First-principles data

r²SCAN+D3(BJ) run on C₃H₃IN₂O₃ (P2₁/m, monoclinic) (remark: doubtful) finished: electron effective mass = 5.95 m_e
vdW-DF run on Sc2S2Se (R3m) finished: electron effective mass = 0.84 m_e
PBEsol+D3(BJ) run on C12H24N2Se2 (P-1) finished: electron effective mass = 3.27 m_e
TM run on NaPtO6I (P312) (remark: doubtful) finished: electron effective mass = 0.79 m_e
TASK run on mazorite (Ba₃O₈P₂) finished: electron effective mass = 1.14 m_e
DFT (PBEsol) run on AgGaGeSe4 (I-4) finished: electron effective mass = 0.12 m_e
r²SCAN+rVV10 run on BrClGe (C2/m, monoclinic) finished: electron effective mass = 0.46 m_e
LAK run on HfPtSSe₃ (Cm, monoclinic) finished: electron effective mass = 0.50 m_e
DFT (PBEsol) run on ScGe3O6H3 (R3m) finished: electron effective mass = 0.80 m_e
r2SCAN meta-GGA run on As₂CdLaLi (P3m1, trigonal) finished: electron effective mass = 0.55 m_e
GLLB-SC run on Al₂C₆Cl₁₀N₂S₄ (P1̄, triclinic) (remark: doubtful) finished: electron effective mass = 2.77 m_e
mBEEF run on AsCsNa₂ (R3̄m, rhombohedral) finished: electron effective mass = 0.18 m_e